Simulation summary

Formula; Symmetry; Method; N(E) within ~0.2 eV of EF [states/eV per atom]; Mean Fermi speed [10⁵ m/s]
Cu-Zn compound Cu3Zn; R-3m; GGA-PBE; 0.276; 10.42